Calculated properties

gaseous CH3C(CH2)CCH2 was studied in ωB97M-V//ωB97X-D3(BJ) (remark: not checked against measurements), where its adiabatic electron affinity (AEA) equals 0.77 eV.
Within r²SCAN-D4//ωB97X-D3(BJ), gaseous AlCl3(NHMe2) (name: trichloro(dimethylamine)aluminium) (remark: not checked against measurements; the ion is at best metastable; a dipole-bound anion wouldn't show in this basis) is found to have an adiabatic electron affinity (AEA) of -0.19 eV.
Within ωB97M-V//ωB97X-D3(BJ), gaseous GaBr2(thf) (name: dibromo(tetrahydrofuran)gallium) (remark: not checked against measurements) is found to have an EA (adiabatic, anion made up of loosely associated fragments) of 2.70 eV.
Within B2GP-PLYP-D3(BJ)//ωB97X-D3(BJ), gaseous AsFBr (name: bromofluoroarsenic) (remark: not checked against measurements; a ground state's spin is unsure) is found to have an adiabatic electron affinity (AEA) of 1.50 eV and a VDE of the anion of 1.63 eV.
Within CCSD(T)//ωB97X-D3(BJ), gaseous BCl (name: boron monochloride) (remark: not checked against measurements; more diffuse functions might bind the anion more; the ion is at best metastable) is found to have an adiabatic electron affinity (AEA) of -0.13 eV and a VDE of the anion of 0.08 eV.
Within r²SCAN-D4//ωB97X-D3(BJ), gaseous Si2H6 (name: disilane) (remark: not checked against measurements; the ion is at best metastable) is found to have an adiabatic electron affinity (AEA) of -0.35 eV and a VDE of the anion of 0.78 eV.
Within ωB97M-V//ωB97X-D3(BJ), gaseous S (name: sulfur atom) (remark: not checked against measurements) is found to have an adiabatic electron affinity (AEA) of 2.13 eV.
gaseous BiF2 (name: bismuth difluoride) was studied in ωB97M-V//ωB97X-D3(BJ) (remark: not checked against measurements; a ground state's spin is unsure), where its adiabatic electron affinity (AEA) equals 1.76 eV and its VDE of the anion equals 2.86 eV.
gaseous NbS (name: niobium monosulfide) was studied in B2GP-PLYP-D3(BJ)//ωB97X-D3(BJ) (remark: not checked against measurements; a ground state's spin is unsure), where its adiabatic electron affinity (AEA) equals 1.07 eV and its VDE of the anion equals 1.09 eV.
Within B2GP-PLYP-D3(BJ)//ωB97X-D3(BJ), gaseous MoF2 (name: molybdenum difluoride) (remark: not checked against measurements; a ground state's spin is unsure) is found to have an adiabatic electron affinity (AEA) of 1.36 eV and a VDE of the anion of 1.96 eV.
gaseous ZrCpH (name: (cyclopentadienyl)hydridozirconium) was studied in CCSD(T)//ωB97X-D3(BJ) (remark: not checked against measurements; a ground state's spin is unsure), where its adiabatic electron affinity (AEA) equals 0.55 eV and its VDE of the anion equals 0.54 eV.
Within ωB97M-V//ωB97X-D3(BJ), gaseous Ir(N2) (name: (dinitrogen)iridium) (remark: not checked against measurements; unsure, as CCSD(T) disagrees; includes a large, rough spin-orbit shift; a ground state's spin is unsure) is found to have an adiabatic electron affinity (AEA) of 0.75 eV and a VDE of the anion of 0.84 eV.
Within r²SCAN-D4//ωB97X-D3(BJ), gaseous ZnMe(SiMe3) (name: methyl(trimethylsilyl)zinc) (remark: not checked against measurements; the ion is at best metastable) is found to have an adiabatic electron affinity (AEA) of -0.17 eV and a VDE of the anion of 0.36 eV.
gaseous GaMe(hfac) (name: (hexafluoroacetylacetonato)(methyl)gallium) was studied in ωB97M-V//ωB97X-D3(BJ) (remark: not checked against measurements; a ground state's spin is unsure), where its adiabatic electron affinity (AEA) equals 1.60 eV and its VDE of the anion equals 2.84 eV.
Within ωB97M-V//ωB97X-D3(BJ), gaseous Hf(CH2Ph)Cl2 (name: (benzyl)dichlorohafnium) (remark: not checked against measurements) is found to have an adiabatic electron affinity (AEA) for forming the rearranged anion of 1.77 eV.
gaseous Zr(NEtMe)4 (name: tetrakis(ethylmethylamido)zirconium (TEMAZ)) was studied in r²SCAN-D4//ωB97X-D3(BJ) (remark: not checked against measurements; more diffuse functions might bind the anion more; the ion is at best metastable), where its adiabatic electron affinity (AEA) equals -0.23 eV and its VDE of the anion equals 0.23 eV.
Within ωB97M-V//ωB97X-D3(BJ), gaseous NNN (remark: not checked against measurements) is found to have an adiabatic electron affinity (AEA) of 2.51 eV.
Within B2GP-PLYP-D3(BJ)//ωB97X-D3(BJ), gaseous Rh(MeCp)2 (name: bis(methylcyclopentadienyl)rhodium) (remark: not checked against measurements; a ground state's spin is unsure) is found to have an adiabatic electron affinity (AEA) of -0.09 eV and a VDE of the anion of 0.72 eV.
Within ωB97M-V//ωB97X-D3(BJ), gaseous AlH2F (name: fluorodihydridoaluminium) (remark: not checked against measurements) is found to have an adiabatic electron affinity (AEA) of 0.22 eV and a VDE of the anion of 1.00 eV.
gaseous Sb(SiMe3)3 (name: tris(trimethylsilyl)antimony) was studied in PBE0-D3(BJ)//ωB97X-D3(BJ) (remark: not checked against measurements; the ion is at best metastable), where its adiabatic electron affinity (AEA) equals -0.39 eV and its VDE of the anion equals 1.01 eV.
Within r²SCAN-D4//ωB97X-D3(BJ), gaseous SiFCl2Br (name: bromodichlorofluorosilane) (remark: not checked against measurements) is found to have an adiabatic electron affinity (AEA) of 0.98 eV and a VDE of the anion of 2.88 eV.
gaseous ZnEt(SiMe3) (name: ethyl(trimethylsilyl)zinc) was studied in B2GP-PLYP-D3(BJ)//ωB97X-D3(BJ) (remark: not checked against measurements; the ion is at best metastable), where its adiabatic electron affinity (AEA) equals -0.26 eV and its VDE of the anion equals 0.31 eV.
Within PBE0-D3(BJ)//ωB97X-D3(BJ), gaseous GeMe(NH2) (name: amido(methyl)germanium) (remark: not checked against measurements; more diffuse functions might bind the anion more; the ion is at best metastable) is found to have an adiabatic electron affinity (AEA) of 0.02 eV and a VDE of the anion of 0.27 eV.
Within ωB97M-V//ωB97X-D3(BJ), gaseous CHF2CFCH2F (remark: not checked against measurements) is found to have an EA (adiabatic, anion made up of loosely associated fragments) of 2.66 eV.